Al6Se5S (Cm)
functional: DFT (LDA)
hole mass (harmonic mean over directions): 0.453 m_e

rhombohedral BiAlO$_3$, -1.5% biaxial strain in the (0001) plane
functional: DFT (LDA)
remark: doubtful
hole mass (harmonic mean over directions): 2.014 m_e

W$_2$Mo$_2$S$_7$Se, two-dimensional crystal, +1% biaxial strain in its plane
functional: DFT-PBEsol
hole mass (harmonic mean over directions): 2.510 m_e

monoclinic Ge$_2$SSe (No. 9)
functional: GLLB-SC
hole mass (harmonic mean over directions): 0.455 m_e